{"compound": "tungsten selenide WSe3", "space_group": "P4/ncc", "method": "DFT (LDA)", "electron band mass [mₑ]": 0.30}
{"compound": "CaSeO4", "space_group": "P6222", "method": "PW91", "electron band mass [mₑ]": 0.59}
{"compound": "trigonal Se", "space_group": "P3221", "system": "at 2 GPa", "method": "PBE+D3(BJ)", "remark": "doubtful: the gap is so narrow that the bands may be inverted", "electron band mass [mₑ]": 0.06}
{"compound": "ordered Ga0.5Al0.5P0.5Sb0.5", "space_group": "Pmm2", "method": "DFT-PBE", "remark": "doubtful: the gap is so narrow that the bands may be inverted", "electron band mass [mₑ]": 0.15}